Formula	Symmetry	System	Functional	Remark	Result
Nb4VN5	P-6m2	-2% biaxial strain in the (0001) plane	DFT (PBEsol)	-	theoretical band gap 0.00 eV
MoCr₃	Cmmm, orthorhombic	+1% strain applied along the [010] axis	SevenNet-l3i5 (machine-learned potential)	-	volume 12.9 Å³ per atom
In₄Al₂P₃Sb₃	Cm, monoclinic	+3.6% strain applied along the [100] axis	r2SCAN meta-GGA	-	longest distance from P to its first shell of neighbours 2.609 Å; mean transverse strain -0.948 %
δ′-NbN	P63/mmc	-	DFT (PBEsol)	without LO-TO splitting	highest zone-center phonon 662 cm⁻¹
hexagonal diamond elemental silicon	-	biaxial ε_∥ = +1.5%, (0001) plane	MACE-MPA-0 (machine-learned potential)	-	lowest optical phonon at the zone centre (negative if imaginary) 143.0 cm⁻¹
Ga₃AsSb₂	Imm2, orthorhombic	-	DFT (PBE)	-	mean distance to the nearest neighbour 2.567 Å; lattice constant a 4.295 Å; lattice constant b 12.87 Å; lattice constant c 6.052 Å; mean distance from the Ga site to its 4 nearest neighbours 2.628 Å
Nb₃Cr₂N₅	C2/m, monoclinic	biaxial ε_∥ = +2.4%, (100) plane	DFT (PBE)	-	density of states within about 0.2 eV of the Fermi level 0.515 states/eV per atom; spin polarisation near the Fermi level 19.91 %; largest spin moment on one atom 2.212 μB; energy relative to the unstrained cell 16.98 meV/atom; mean in-plane stress, positive in tension 10.56 GPa
Co₃Ni₂Cu₃Al₈	Pmm2, orthorhombic	pressure: 20 GPa	r2SCAN meta-GGA	-	magnetic moment 0.08 μB per atom